First-principles data

When dissolved Si in TaC (Fm$\bar{3}$m) (rich conditions defined by equilibrium with the elemental solids or by vacancy formation energies falling to zero, other intermetallic or compound phases disregarded) is calculated with DFT (r2SCAN) (remark: this method missed its lab check), the Ta-rich equilibrium activation enthalpy of diffusion via V_C, with its most stable site as the zero of energy is 3.94 eV and the C-rich equilibrium activation enthalpy of diffusion via V_C, with its most stable site as the zero of energy is 5.83 eV.
When dissolved Ru in WC (P$\bar{6}$m2) (rich conditions defined by equilibrium with the elemental solids or by vacancy formation energies falling to zero, other intermetallic or compound phases disregarded) is calculated with PBEsol on r²SCAN geometries (remark: the same calculation in r2SCAN missed its lab check; this route is in doubt), the W-rich equilibrium activation enthalpy of diffusion via V_C, with its most stable site as the zero of energy is 10.66 eV and the C-rich equilibrium activation enthalpy of diffusion via V_C, with its most stable site as the zero of energy is 12.13 eV.
When dissolved Cu in HfC (Fm$\bar{3}$m) (rich conditions defined by equilibrium with the elemental solids or by vacancy formation energies falling to zero, other intermetallic or compound phases disregarded) is calculated with optB86b-vdW on r²SCAN geometries (remark: the same calculation in r2SCAN missed its lab check), the Hf-rich equilibrium activation enthalpy of diffusion via V_C, with its most stable site as the zero of energy is 3.31 eV and the C-rich equilibrium activation enthalpy of diffusion via V_C, with its most stable site as the zero of energy is 4.73 eV.